Simulation summary

Q: What does r2SCAN+SOC give for L21 TiRu2Al (110) (film thickness 12.8 Å)?
A: The workfunction is 4.61 eV.

Task: estimate the r2SCAN+D3(BJ) result for a sheet of CdHgPCl (R3m) (1-layer slab) (remark: doubtful: the k-mesh, or the interpolation on it, may be too coarse).
Answer: workfunction 4.07 eV

Q: What does GGA-PBEsol give for TiNbO4 (100) (Cmmm) (film thickness 6.6 Å)?
A: The workfunction is 4.69 eV.

Q: What does r2SCAN+rVV10 give for a sheet of ordered PtS0.5Se1.5 (P2/m) (2-layer)?
A: The workfunction is 4.78 eV.